Computed values

According to r2SCAN meta-GGA, marcasite-type sodium hyperoxide has an average on-site harmonic force constant for sodium of 55 N/m and an average on-site harmonic force constant for oxygen of 259 N/m.
At the r2SCAN meta-GGA level, CuMnCrS4 in Imma shows an average on-site harmonic force constant for copper of 86 N/m, an average on-site harmonic force constant for manganese of 180 N/m, an average on-site harmonic force constant for chromium of 196 N/m and an average on-site harmonic force constant for sulfur of 151 N/m.